* GeSb2SeTe3 [Imm2], under 2 GPa pressure: r²SCAN maximum distance from Se to its first-shell neighbors 2.435 Å, change in cell volume -5.816 %
* MgMn6Sn6 [P6/mmm], +2% isotropic strain within the (0001) plane: GGA-PBEsol net spin moment 1.0 μ_B/atom
* GeSe, isolated sheet, uniaxial Δa/a0 = +0.75%, with a the shortest lattice vector: revTPSS electron affinity χ 3.3 eV
* ordered Sc2OsIn0.5Al0.5 [Pmmm]: PET-OMat-S (machine-learned potential) incompressibility 100 GPa
* CdHg4S5 [R3m], -2.4% biaxial strain in the (0001) plane: GGA-PBEsol total energy per atom referenced to zero strain 8.591 meV per atom, mean in-plane stress (negative in compression) -2.252 GPa
* VFe [Cmmm]: GGA-PBEsol mass density 7.635 g/cm3, average nearest-neighbor distance 2.462 Å, length of lattice vector a 2.928 Å, lattice parameter b 4.006 Å, c-axis length 3.960 Å, average V-site bond length (14 nearest neighbors) 2.635 Å
* Al3PAs2 [Imm2]: GFN1-xTB (tight binding) atomic volume 22 Å^3/atom
* KLaCrO3 [Imm2]: HSE (remark: not the ground state) max. atomic spin moment ms 2.770 Bohr magnetons